DFT results

ωB97X-D3(BJ) gives gaseous RuF(OH) (name: fluoro(hydroxo)ruthenium) an energy of zero-point vibrations of 0.373 eV.
HISS predicts that S on O's site in bixbyite In2O3 in Ia-3 (net spin 1 μB at charge +1 and 0 μB at charge 0) (remark: one charge is never the lowest (negative U); the host also self-traps holes; from an extrapolated curve; such barriers missed their lab check, and real ones can be far lower) has a classical barrier for hole capture at charge state 0 (configuration-coordinate diagram) of 0.06 eV.
r2SCAN+rVV10 predicts that polar orthorhombic (Pca21) Hf0.5Zr0.5O2 with Sr on 3.12% of the cation sites and compensating vacancies on 1.56% of the O sites ((001) film at 0% biaxial strain, one quasi-random Zr16Hf15SrO63 cell) has an effective coordination number of Sr of 6.3, an average bond length of Sr of 2.441 Å, an effective coordination number of Hf of 6.7, an average bond length of Hf of 2.129 Å, an effective coordination number of Zr of 6.6 and an average bond length of Zr of 2.143 Å.
DD-RSH-CAM gives La<sub>B</sub> in c-BN a maximum stable charge state, q<sub>max</sub> of 2 e and a minimum stable charge state of 0.00 e.
r2SCAN+rVV10 predicts that wurtzite Al<sub>0.67</sub>Sc<sub>0.33</sub>N doped with 16.7% Ga on the cation sites (zero stress, one Al<sub>24</sub>Sc<sub>16</sub>Ga<sub>8</sub>N<sub>48</sub> SQS supercell, coherent switching path through the planar layered-hexagonal structure) has a volume per cation site (TS) of 22.24 Å³, a c/a ratio in the transition-state geometry of 1.275 and a calculated electronic band gap (at the transition state) of 2.04 eV.
HSE06 predicts that polar orthorhombic (Pca21) Hf0.25Zr0.75O2 with Ge on 6.25% of the cation sites (stress-free, one quasi-random Zr23Hf7Ge2O64 cell) (remark: not checked against measurements) has a mean electronic dielectric constant of 4.57.
r2SCAN+rVV10//rev-vdW-DF2 predicts that Al(N(CH3)2)(EtCp) adsorbed on Al/Co-terminated CoAl(110) (remark: the same calculation in rev-vdW-DF2 missed its lab check; the slab's lower magnetic state isn't used) has a formation energy referenced to solid Al and gas-phase CH<sub>4</sub>, NH<sub>3</sub> and H<sub>2</sub> of 6.49 eV.
transition-state theory on HSE06-D3(BJ)//r2SCAN+rVV10 gives the reaction N-AlCl2* + NH3 → N-AlCl(NH2)* + HCl (co-reactant's ligand exchange; following N-H* + AlCl3 → N-AlCl2* + HCl; the grafted Al is bonded to one N and two NH2 of the surface) on β-Si<sub>3</sub>N<sub>4</sub>(0001) surface with 6.0 NH<sub>2</sub>/nm² and 6.0 NH/nm² (A = 1.50 nm² per surface cell) (remark: r2SCAN+rVV10 missed its lab check on barriers; the products lie above the transition state) a log10(rate/s⁻¹) per free site from the gas at 1 Torr, 100 °C of -3.3, a log10(rate/s⁻¹) per free site from the gas at 1 Torr, 200 °C of -2.1, a log10(rate/s⁻¹) per free site from the gas at 1 Torr, 300 °C of -1.2, a log10(rate/s⁻¹) per free site from the gas at 1 Torr, 400 °C of -0.7, a log10 k<sub>int</sub> (k<sub>int</sub> in s⁻¹, from an intermediate) at 100 °C of 1.9 and a log10 k<sub>int</sub> (k<sub>int</sub> in s⁻¹, from an intermediate) at 200 °C of 4.2.
r2SCAN + T-matrix and Boltzmann transport gives Cl on O's site in α-Al2O3 in R-3c (charge +1, no free-carrier scattering, 1e20 defects/cm³, averaged over directions) (remark: this method missed its lab check on dopants that give free carriers) a phonon thermal conductivity at 300 K with the defect's mass mismatch but unchanged force constants of 37.9 W m⁻¹ K⁻¹.
PBE0-D3(BJ)/SMD//B3LYP-D4 predicts that the aqueous oxidation of the Si-Si bond of Si(SiH3)F2-SiH3 (a cluster model of silicon) by H2O2 with NH3 (3 further explicit waters, etchant at 1 mol/L, its parts already together, multistep oxidation) (remark: this method missed its lab check) has a G(reactant complex) − G(separated reactants) at 25 °C of 24.7 kJ/mol, a relative Gibbs energy of TS1 (Si-O bond forming and H transfer, 25 °C, separated reactants taken as zero) of 24.5 kJ/mol, a ΔG<sub>IM</sub> relative to the sum of the isolated reactants (adduct intermediate, T = 25 °C) of -6.1 kJ/mol, a free energy of the second transition state (formation of the Si-O bond with cleavage of the Si-Si and O-O bonds) with respect to the isolated reactants at 25 °C of 11.9 kJ/mol and a ΔG(separated reactants → product complex) at 25 °C of -532.3 kJ/mol.
B2GP-PLYP-D3(BJ)//ωB97X-D3(BJ) predicts that the gas-phase ion-pair formation e⁻ + BEt2 → BEt⁺ (rearranged) + C2H5⁻ + e⁻ (remark: not checked against measurements) has a thermochemical threshold at 0 K of 11.85 eV.
B2GP-PLYP-D3(BJ)//ωB97X-D3(BJ) gives the gas-phase dissociation SeOCl → SeO + Cl (remark: not checked against measurements) a bond dissociation energy at 0 K of 2.15 eV.
r2SCAN gives an O atom (bonded to 3 Ga; 3.39 Å from the defect) at interstitial H (charge -1; as a hydroxyl; nearest metals Zn at 2.2 Å, Ga at 2.5 Å, Ga at 2.7 Å, In at 2.8 Å and Ga at 3.0 Å) in amorphous In-Ga-Zn oxide (In:Ga:Zn = 1:3:2) (remark: not checked against measurements; a learned potential made the glass; it may ionize in a larger cell; metals trap two of the electrons, and in HSE06 such forms are almost never as stable as charge +1; includes a lasting rearrangement of the glass; without the cell's charged background, about 0.2 eV higher per unit of positive charge; with the core hole its sign may differ) an initial-state contribution to the O 1s binding energy shift from the average over O atoms in the defect-free film of 0.42 eV and a defect-induced initial-state shift in the O 1s binding energy of the same atom of -0.09 eV.
RPBE//rev-vdW-DF2 gives the reaction Mo(N(CH3)2)* → Mo(CH3NCH2)* + H* on Mo(321) a transition-state energy relative to the adsorbed reactant of 0.55 eV.
r2SCAN+rVV10//rev-vdW-DF2 predicts that the surface reaction N<sub>2</sub>H<sub>4</sub>* + O* ⟶ NH<sub>2</sub>NH* + OH* on the Ru(10-11) slab (remark: not checked against measurements) has a reaction energy E<sub>rxn</sub>, non-interacting separate adsorbates of -0.39 eV.
r2SCAN gives an O atom (bonded to 1 In, 1 Ga and 1 Zn; to 2 In, 1 Ga and 1 Zn without the defect; 2.68 Å from the defect) at an O vacancy (charge +2; the missing O was bonded to 2 In and 1 Ga; nearest metals In at 2.2 Å, Ga at 2.5 Å, Zn at 3.2 Å, Zn at 3.3 Å and In at 3.3 Å) in amorphous indium gallium zinc oxide with an atomic ratio of In:Ga:Zn = 5:1:6 (remark: such values missed their lab check; a learned potential made the glass; includes a lasting rearrangement of the glass) a C_Q (e²qQ/h) of ¹⁷O of 4.59 MHz and an electric-field-gradient (EFG) asymmetry η of 0.82.
r2SCAN gives a Ga atom (bonded to 4 O and 1 H; to 4 O without the defect; 1.80 Å from the defect) at interstitial H (charge -1; as H on metal; nearest metals Zn at 1.7 Å, Ga at 1.8 Å, Zn at 2.7 Å, Ga at 2.9 Å and Zn at 3.0 Å) in amorphous InGaZnO4 (remark: not checked against measurements; a learned potential made the glass; usually not the lowest form at this charge; without the cell's charged background, about 0.2 eV higher per unit of positive charge; with the core hole its sign may differ) an initial-state contribution to the Ga 1s binding energy shift from the average over Ga atoms in the defect-free film of -0.09 eV and a defect-induced initial-state shift in the Ga 1s binding energy of the same atom of -0.26 eV.
BEEF-vdW + harmonic transition-state theory on rescaled rev-vdW-DF2 geometries and vibrations predicts that H diffusion into the Si-terminated IrSi(011) surface (axes b < a < c, 1.3 H atoms/nm², from its most stable site on the surface to that up to 2.15 Å deep, no tunneling) (remark: not checked against measurements) has a base-10 logarithm of the rate constant in s⁻¹ at 200 °C of -1.5, a base-10 logarithm of the rate constant in s⁻¹ at 300 °C of 1.0 and a base-10 logarithm of the rate constant in s⁻¹ at 400 °C of 2.8.
r2SCAN+rVV10 gives monoclinic (P21/c) Hf0.5Zr0.5O2 with Ga on 12.5% of the cation sites and compensating vacancies on 3.12% of the O sites (clamped to the polar phase's (001) plane at +2% biaxial strain, in its own lowest orientation, one quasi-random Hf14Zr14Ga4O62 cell) a cell volume normalized per cation site of 34.45 Å³ and a (σ<sub>xx</sub> + σ<sub>yy</sub>)/2 with z along the plane normal, tensile positive of 1.1 GPa.
rev-vdW-DF2 predicts that SiH<sub>3</sub> adsorbed on the clean C54 TiSi<sub>2</sub>(001) surface (associative (non-dissociative) adsorption at 0.64 nm⁻²) (remark: the thin slab distorts; the surface is metastable, as it has a lower form) has a shortest bond length between an H atom of the adsorbate and an Ti atom of the surface of 1.86 Å.
rev-vdW-DF2 predicts that Rh(211) slab with a CO adsorbate layer (in-plane cell area 1.07 nm²) (remark: a forced packing, past saturation) has a Φ at 16.9 adsorbates per nm² of 6.84 eV and an average Bader charge per adsorbate at a coverage of 16.9 nm⁻² of -0.15 e.
dielectric-dependent r2SCAN hybrid on r2SCAN geometries gives the 30° Shockley partial dislocation in Ge in Fd-3m, #227 (Burgers vector 1/6⟨112⟩, line along ⟨110⟩, glide plane (111), core structure: glide set, with its core atoms paired along the line, dipole array with cores 19 Å apart) (remark: the same calculation in HSE06 missed its lab check) a topmost filled level measured from the top of the bulk valence band, at a bulk gap of 0.59 eV of 0.10 eV and a lowest unoccupied level relative to the bulk VBM (bulk band gap 0.59 eV) of 0.45 eV.
PBEsol on rescaled r2SCAN geometries predicts that cleavage fracture on a (110) plane decorated with Sn_Cu substitutional defects in Cu in Fm-3m, #225 (Sn areal density 2.77 nm⁻², i.e. 1 per 4 in-plane primitive cells, uncharged cell, interlayer spacing 1.26 Å at the cut) (remark: not checked against measurements) has an energy per unit cross-sectional area to cleave into two relaxed surfaces of 3.16 J m⁻².
optB88-vdW//rev-vdW-DF2 gives the Al(CH<sub>3</sub>)<sub>3</sub>* fragmentation step giving Al(CH<sub>3</sub>)<sub>2</sub>* + CH<sub>3</sub>* on an W(110) slab (remark: this method puts whole depositions too far uphill) a reaction energy E<sub>rxn</sub>, non-interacting separate adsorbates of -0.60 eV.
ωB97M-V//ωB97X-D3(BJ) gives the gas-phase dissociation SiCl2(OtBu)⁺ → SiCl2 + OtBu⁺ (rearranged) (remark: not checked against measurements) a D(0 K) of 1.96 eV.
HSE06 predicts that monoclinic Hf<sub>0.75</sub>Zr<sub>0.25</sub>O<sub>2</sub>, space group P21/c, doped with lanthanum (6.25% of cation sites) and containing 1.56% compensating oxygen vacancies (zero external stress, random alloy modelled by one Hf<sub>23</sub>Zr<sub>7</sub>La<sub>2</sub>O<sub>63</sub> SQS) (remark: not checked against measurements) has a calculated electronic band gap (counting any defect levels) of 5.08 eV.
HSE06 ΔSCF on r2SCAN geometries gives an In atom (with a share of the trapped electrons; neighbours O at 2.25, 2.26, 2.31, 2.33 and 2.50 Å; nearest metal Zn at 3.04 Å; 2.6 Å from the defect) at interstitial H (charge -1; as a hydroxyl; nearest metals In at 2.6 Å, Zn at 2.6 Å, In at 2.6 Å, Zn at 2.7 Å and In at 2.9 Å) in non-crystalline In-Zn oxide of metal composition In:Zn = 1:1 (remark: not checked against measurements; a learned potential made the glass; it may ionize in a larger cell; metals trap two of the electrons, and in HSE06 such forms are almost never as stable as charge +1; without the cell's charged background, about 0.2 eV higher per unit of positive charge) a XPS chemical shift ΔE<sub>b</sub> of the In 3d level relative to its mean in the defect-free film of -0.39 eV.
CCSD(T)//PBE0-D3(BJ) predicts that the gas-phase reaction [NbCl5]2 → 2 NbCl5 (remark: not checked against measurements) has a ΔH_298K of dissociation of 62.2 kJ/mol.
r2SCAN+rVV10 predicts that the reaction H* + H* → H2(g) (recombinative desorption) at two neighbouring atoms of a step's edge (Si-H and Ge-H) on H-passivated Si(001)-(2×1) with nonrebonded SB step edges (A = 4.73 nm² per surface cell) (remark: not checked against measurements; a state with two lone dangling bonds may have a lower, spin-polarized form; its electronic state is in doubt) has an overall reaction energy, products separated of 2.01 eV.
r2SCAN+rVV10 gives an inhibitor layer of bis(dimethylamino)dimethylsilane (bound by SiMe2(NMe2)2 + H* → SiC4H12N* + C2H7N) on amorphous SiO<sub>2</sub> film surface with an areal OH density of 4.1/nm² (A = 1.45 nm² per cell) (remark: this method missed its lab check on layers' densities and losses; one patch of a glass that a learned potential made; the slab has a lower form) a saturation coverage, until sites run out or further molecules gain over 0.7 eV less than the first of 2.1 molecules per nm².
RPBE predicts that Ga<sub>Co</sub> in hcp Co in P6<sub>3</sub>/mmc, #194 (remark: this method missed its lab check) has a lowest eigenvalue of the elastic dipole tensor (positive for lattice expansion) of 2.8 eV, an intermediate principal elastic dipole component (sign convention: positive = expansive) of 2.8 eV and a largest principal value of the elastic dipole tensor (positive for lattice expansion) of 3.2 eV.
harmonic transition-state theory on RPBE//rev-vdW-DF2 gives the reaction SiF<sub>3</sub>I* → SiF<sub>2</sub>I* + F* on Ru/Si-terminated CsCl-type RuSi(110) (remark: only an estimate, as no saddle converged; the reactant is unbound in this method, so this means little) a log10 k<sub>fwd</sub> (s⁻¹) at 200 °C of -4.0, a log10 k<sub>fwd</sub> (s⁻¹) at 300 °C of -1.2 and a log10 k<sub>fwd</sub> (s⁻¹) at 400 °C of 0.8.